{"compound": "rhombohedral Sr4H2O3", "space_group": "R-3m, #166", "method": "G0W0 with spin-orbit coupling", "calculated energy gap [eV]": 4.2}
{"compound": "Zr2WC3", "space_group": "P63/mmc", "method": "r2SCAN meta-GGA", "D_calc [g/cm3]": 9.34, "signed distance to the hull of all other phases (positive above) [meV/atom]": 20, "cohesive energy per atom [eV/atom]": 7.74, "Fermi-level density of states [per eV per atom]": 0.02}